Calculated properties

formula & space group & case & theory & average phonon thermal conductivity at 300 K from Boltzmann transport with an ML potential [W m-1 K-1] & MLIP-BTE lattice thermal conductivity κ$_{L}$ in the best-conducting direction at 300 K [W m-1 K-1] & LTC in the most thermally resistive direction at 300 K from the phonon Boltzmann equation with MLIP force constants [W m-1 K-1] & κ$_{L}$ anisotropy (max/min) at 300 K from the phonon BTE with an ML potential & mean lattice contribution to the thermal conductivity at 300 K with all elements monoisotopic (Boltzmann equation, machine-learnt potential) [W m-1 K-1] & mean ratio of phonon linewidth to phonon frequency at 300 K from the Boltzmann equation with MLIP force constants [%] \\
\hline
LiAsTeS & P2$_{1}$/m, no. 11 & temperature: 300 & Boltzmann equation in PET-MAD (on a structure that the potential relaxed and DFT didn't) & 2.90 & 6.00 & 1.00 & 6.01 & 3.00 & 1.8 \\
Cs$_{2}$MgI$_{2}$Br$_{2}$ & I4/mmm, no. 139 & temperature: 300 & Boltzmann equation in PET-MAD, on a structure that the potential relaxed and DFT didn't & 0.69 & 0.85 & 0.37 & 2.30 & 0.69 & 8.0 \\
Sb$_{2}$O$_{3}$ & C2/m, no. 12 & temperature: 300 & Boltzmann equation in PET-MAD, on a structure that the potential relaxed and DFT didn't & 4.26 & 10.09 & 1.01 & 10.02 & 4.27 & 3.9 \\